Calculated properties

Q: What does DFT (r2SCAN) give for an In atom (bonded to 6 O; 2.90 Å from the defect) at interstitial H (charge +1; as a hydroxyl; nearest metals Zn at 2.5 Å, Zn at 2.7 Å, Ga at 2.8 Å, In at 2.8 Å and In at 2.9 Å) in amorphous indium gallium zinc oxide with an atomic ratio of In:Ga:Zn = 2:2:1 (remark: such values missed their lab check, which had only other elements; a learned potential made the glass)?
A: The ¹¹⁵In NMR quadrupolar coupling parameter C_Q is -242 MHz and the quadrupolar asymmetry parameter ηQ is 0.03.

Q: What does DFT (r2SCAN) give for an In atom (bonded to 5 O at 2.04 to 2.20 Å) in amorphous InGaO_x (In/Ga = 3/1) (pristine, quenched model 4) (remark: such values missed their lab check, which had only other elements; a learned potential made the glass)?
A: The ¹¹⁵In NMR quadrupolar coupling parameter C_Q is -147 MHz and the quadrupolar asymmetry parameter ηQ is 0.80.

Q: What does HSE06 on r²SCAN geometries give for an In atom (with a share of the trapped electrons; neighbours O at 2.07, 2.20, 2.33 and 2.39 Å; nearest metal In at 2.76 Å; 3.21 Å from the defect) at interstitial H (charge -1; as a hydroxyl; nearest metals In at 2.5 Å, In at 2.5 Å, In at 2.8 Å, Zn at 2.8 Å and In at 3.0 Å) in amorphous phase of InGaZnO₄ (270 K/ps quench) (remark: such values missed their lab check, which had only other elements; a learned potential made the glass; metals trap two of the electrons, and in HSE06 such forms are almost never as stable as charge +1)?
A: The ¹¹⁵In NMR quadrupolar coupling parameter C_Q is -292 MHz and the quadrupolar asymmetry parameter ηQ is 0.49.

Q: What does HSE06 on r²SCAN geometries give for an In atom (bonded to 5 O at 2.04 to 2.29 Å) in amorphous indium gallium zinc oxide with an atomic ratio of In:Ga:Zn = 4:1:1 (pristine, quenched model 4) (remark: such values missed their lab check, which had only other elements; a learned potential made the glass; the sign means little, as η is near 1)?
A: The ¹¹⁵In NMR quadrupolar coupling parameter C_Q is 152 MHz.

Task: estimate the HSE06 on r²SCAN geometries result for an In atom (bonded to 5 O; 3.22 Å from the defect) at interstitial H (charge -1; as a hydroxyl; nearest metals In at 2.6 Å, In at 2.6 Å, In at 2.8 Å, In at 2.9 Å and In at 3.0 Å) in amorphous indium gallium zinc oxide with an atomic ratio of In:Ga:Zn = 10:1:1 (remark: such values missed their lab check, which had only other elements; a learned potential made the glass; it may ionize in a larger cell; metals trap two of the electrons, and in HSE06 such forms are almost never as stable as charge +1; includes a lasting rearrangement of the glass).
Answer: ¹¹⁵In NMR quadrupolar coupling parameter C_Q 235 MHz

Q: What does LAK on r²SCAN geometries give for an In atom (with a share of the trapped electrons; neighbours O at 2.19, 2.29, 2.36 and 2.45 Å; nearest metal Zn at 2.55 Å; 2.69 Å from the defect) at interstitial H (charge -1; as a hydroxyl; nearest metals Zn at 2.5 Å, In at 2.7 Å, Ga at 2.7 Å, Ga at 2.9 Å and Ga at 3.0 Å) in amorphous indium gallium zinc oxide with an atomic ratio of In:Ga:Zn = 2:1:2 (remark: such values missed their lab check, which had only other elements; a learned potential made the glass; it may ionize in a larger cell; metals trap two of the electrons, and in HSE06 such forms are almost never as stable as charge +1; includes a lasting rearrangement of the glass)?
A: The ¹¹⁵In NMR quadrupolar coupling parameter C_Q is -302 MHz and the quadrupolar asymmetry parameter ηQ is 0.35.

Task: estimate the HSE06 on r²SCAN geometries result for an In atom (bonded to 5 O at 2.08 to 2.24 Å) (the higher in coupling of 2 such) in amorphous indium gallium zinc oxide with an atomic ratio of In:Ga:Zn = 5:1:3 (pristine, quenched model 2) (remark: such values missed their lab check, which had only other elements; a learned potential made the glass).
Answer: ¹¹⁵In NMR quadrupolar coupling parameter C_Q -197 MHz

Q: What does HSE06 on r²SCAN geometries give for an In atom (bonded to 6 O; 3.41 Å from the defect) at interstitial H (charge +1; as a hydroxyl; nearest metals Ga at 2.5 Å, Ga at 2.7 Å, In at 2.7 Å, In at 2.7 Å and Ga at 2.8 Å) in amorphous InGaO_x (In/Ga = 1/1) (remark: such values missed their lab check, which had only other elements; a learned potential made the glass)?
A: The ¹¹⁵In NMR quadrupolar coupling parameter C_Q is 76 MHz.

Task: estimate the DFT (r2SCAN) result for an In atom (bonded to 6 O; 3.44 Å from the defect) at interstitial H (charge -1; as H on metal; nearest metals In at 1.9 Å, In at 1.9 Å, In at 2.7 Å, In at 2.7 Å and In at 3.4 Å) in In₂O₃ in the amorphous phase (remark: such values missed their lab check, which had only other elements; a learned potential made the glass; usually not the lowest form at this charge; includes a lasting rearrangement of the glass).
Answer: ¹¹⁵In NMR quadrupolar coupling parameter C_Q -145 MHz and quadrupolar asymmetry parameter ηQ 0.75

Task: estimate the HSE06 on r²SCAN geometries result for an In atom (bonded to 6 O at 2.08 to 2.29 Å) in amorphous indium gallium zinc oxide with an atomic ratio of In:Ga:Zn = 4:2:3 (pristine, quenched model 5) (remark: such values missed their lab check, which had only other elements; a learned potential made the glass).
Answer: ¹¹⁵In NMR quadrupolar coupling parameter C_Q -271 MHz

Q: What does LAK on r²SCAN geometries give for an In atom (with a share of the trapped electrons; neighbours O at 2.13, 2.14, 2.18 and 2.22 Å; nearest metal In at 3.24 Å; 1.91 Å from the defect) at an O vacancy (charge 0; the missing O was bonded to 3 In; nearest metals In at 1.9 Å, In at 1.9 Å, In at 2.0 Å, Ga at 3.5 Å and In at 3.8 Å) in amorphous indium gallium zinc oxide with an atomic ratio of In:Ga:Zn = 3:1:1 (remark: such values missed their lab check, which had only other elements; a learned potential made the glass)?
A: The ¹¹⁵In NMR quadrupolar coupling parameter C_Q is 166 MHz and the quadrupolar asymmetry parameter ηQ is 0.47.

Q: What does HSE06 on r²SCAN geometries give for an In atom (bonded to 5 O at 2.05 to 2.20 Å) in amorphous indium gallium zinc oxide with an atomic ratio of In:Ga:Zn = 2:1:1 (pristine, quenched model 1) (remark: such values missed their lab check, which had only other elements; a learned potential made the glass)?
A: The ¹¹⁵In NMR quadrupolar coupling parameter C_Q is 239 MHz.

Q: What does DFT (r2SCAN) give for an In atom (bonded to 5 O at 2.10 to 2.28 Å) in amorphous indium gallium zinc oxide with an atomic ratio of In:Ga:Zn = 3:1:2 (pristine, quenched model 5) (remark: such values missed their lab check, which had only other elements; a learned potential made the glass)?
A: The ¹¹⁵In NMR quadrupolar coupling parameter C_Q is -129 MHz and the quadrupolar asymmetry parameter ηQ is 0.43.

Task: estimate the LAK on r²SCAN geometries result for an In atom (bonded to 5 O at 2.04 to 2.35 Å) in amorphous InZnO_x (In/Zn = 5/1) (pristine, quenched model 2) (remark: such values missed their lab check, which had only other elements; a learned potential made the glass).
Answer: ¹¹⁵In NMR quadrupolar coupling parameter C_Q 265 MHz

Q: What does DFT (r2SCAN) give for an In atom (bonded to 6 O; 3.38 Å from the defect) at an O vacancy (charge +2; the missing O was bonded to 2 In and 1 Ga; nearest metals Ga at 1.8 Å, In at 2.5 Å, In at 2.6 Å, In at 2.9 Å and In at 3.4 Å) in amorphous InGaO_x (In/Ga = 2/1) (remark: such values missed their lab check, which had only other elements; a learned potential made the glass; includes a lasting rearrangement of the glass)?
A: The ¹¹⁵In NMR quadrupolar coupling parameter C_Q is 172 MHz and the quadrupolar asymmetry parameter ηQ is 0.54.

Task: estimate the LAK on r²SCAN geometries result for an In atom (bonded to 6 O; 3.82 Å from the defect) at an O vacancy holding two H (charge 0; as two H on metals; the missing O was bonded to 4 In; nearest metals In at 2.1 Å, In at 2.2 Å, In at 2.2 Å, In at 2.3 Å and Zn at 3.5 Å) in amorphous InZnO_x (In/Zn = 1/1) (remark: such values missed their lab check, which had only other elements; a learned potential made the glass).
Answer: ¹¹⁵In NMR quadrupolar coupling parameter C_Q 132 MHz

Q: What does DFT (r2SCAN) give for an In atom (bonded to 5 O; 3.94 Å from the defect) at an O vacancy holding one H (charge -1; as H on metal; the missing O was bonded to 3 In and 1 Zn; nearest metals Zn at 1.8 Å, In at 1.8 Å, In at 2.2 Å, Zn at 2.9 Å and In at 3.2 Å) in amorphous In-Zn oxide (In:Zn = 2:1) (remark: such values missed their lab check, which had only other elements; a learned potential made the glass; it may ionize in a larger cell; metals trap two of the electrons, and in HSE06 such forms are almost never as stable as charge +1)?
A: The ¹¹⁵In NMR quadrupolar coupling parameter C_Q is 324 MHz and the quadrupolar asymmetry parameter ηQ is 0.20.